Computed values

* ordered Cs0.5K0.5HI2 (space group I422), at a pressure of 1 GPa: hybrid DFT (HSE06) lowest optical phonon frequency at Γ (imaginary shown as negative) 18.77 cm⁻¹
* ferroelectric LiNbO3 (space group R3c), -1% biaxial strain in the (0001) plane: DFT (PBEsol) lowest optical phonon frequency at Γ (imaginary shown as negative) 152.6 cm⁻¹, orientationally averaged electronic relative permittivity ε_r,∞ 5.461, direction-averaged n(0) 2.337, double refraction (n_e − n_o) -0.025; vs measured: unstrained LiNbO3 (R3c): electronic permittivity = 4.5 (single crystal, at 1060 nm, square of refractive index at 1.06 um), refractive index = 2.2 (average index), size of the birefringence = 0.09 (single crystal, at 589 nm)
* YPb2 (space group Cmcm): DFT (r2SCAN) lowest optical phonon frequency at Γ (imaginary shown as negative) 33.58 cm⁻¹
* RbPbIrH6 (space group P3m1): DFT (r2SCAN) lowest optical phonon frequency at Γ (imaginary shown as negative) 58.14 cm⁻¹, orientationally averaged electronic relative permittivity ε_r,∞ 4.683, direction-averaged n(0) 2.164, double refraction (n_e − n_o) -0.499
* Sn6SiC (space group P3m1), +1.5% equibiaxial strain in (0001): DFT (r2SCAN) lowest optical phonon frequency at Γ (imaginary shown as negative) 29.46 cm⁻¹
* ordered In0.2Ga0.6Al0.2Sb (space group R3m), -2% equibiaxial strain in (0001): DFT (PBEsol) lowest optical phonon frequency at Γ (imaginary shown as negative) 27.62 cm⁻¹
* PbGe3Si (space group Imm2), -3% uniaxial strain along [010]: DFT (r2SCAN) lowest optical phonon frequency at Γ (imaginary shown as negative) 31.59 cm⁻¹
* Cu2ZnSiSSe3 (space group Cm), +1.6% biaxial strain in the (001) plane, other dimensions held: DFT (r2SCAN) lowest optical phonon frequency at Γ (imaginary shown as negative) 69.50 cm⁻¹
* Au2CuSbS4 (space group I-42m): PET-OMAD-S (machine-learned potential) lowest optical phonon frequency at Γ (imaginary shown as negative) 21.38 cm⁻¹
* Ti4MoCu3 (space group P4/mmm): DFT (r2SCAN) lowest optical phonon frequency at Γ (imaginary shown as negative) 68.21 cm⁻¹
* Pb5SnTe6 (space group C2/m), +1.5% equibiaxial strain in (100): DFT (r2SCAN) lowest optical phonon frequency at Γ (imaginary shown as negative) -36.28 cm⁻¹
* Ge2Se (space group Cmcm), at a pressure of 2 GPa: r2SCAN+rVV10 lowest optical phonon frequency at Γ (imaginary shown as negative) 47.07 cm⁻¹
* SrNi2As2 (space group I4/mmm), -1.5% biaxial strain in the (100) plane: optB88-vdW lowest optical phonon frequency at Γ (imaginary shown as negative) -80.38 cm⁻¹
* ordered Ba0.25Sr0.75NiSi (space group I4mm), at a pressure of 1 GPa: DFT (PBEsol) lowest optical phonon frequency at Γ (imaginary shown as negative) 79.90 cm⁻¹
* ordered Hf0.25Zr0.75B (space group Cm): DFT (PBEsol) lowest optical phonon frequency at Γ (imaginary shown as negative) 135.7 cm⁻¹
* Hg3ZnS2Te2 (space group Pmm2), +2.4% biaxial strain in the (001) plane: DFT (LDA) lowest optical phonon frequency at Γ (imaginary shown as negative) 14.35 cm⁻¹
* Cd2Be5Te7 (space group R3m): MACE-MPA-0 (machine-learned potential) lowest optical phonon frequency at Γ (imaginary shown as negative) 21.05 cm⁻¹
* NiB (space group Cmcm), +6.75% shear strain between [100] and [010]: MACE-MPA-0 (machine-learned potential) lowest optical phonon frequency at Γ (imaginary shown as negative) 199.9 cm⁻¹
* In4AlAs3Sb2 (space group R3m), +1.5% biaxial strain in the (0001) plane, other dimensions held: DFT (r2SCAN) lowest optical phonon frequency at Γ (imaginary shown as negative) 29.50 cm⁻¹
* W2GaC (space group R3m), -1.2% equibiaxial strain in (0001): hybrid DFT (HSE06) lowest optical phonon frequency at Γ (imaginary shown as negative) 99.64 cm⁻¹
* Ag2ZnGeS4 (space group I-42m): PET-OMat-S (machine-learned potential) lowest optical phonon frequency at Γ (imaginary shown as negative) 49.08 cm⁻¹
* Ti2Ta3WC3 (space group P3m1): DFT (PBEsol) lowest optical phonon frequency at Γ (imaginary shown as negative) -42.87 cm⁻¹
* ordered Mg0.5Hg0.5S (space group Pmn21), lattice parameters set to MgHgSe2 values: hybrid DFT (HSE06) lowest optical phonon frequency at Γ (imaginary shown as negative) 26.49 cm⁻¹
* AgSbS (space group Pmn21): DFT (LDA) lowest optical phonon frequency at Γ (imaginary shown as negative) 32.68 cm⁻¹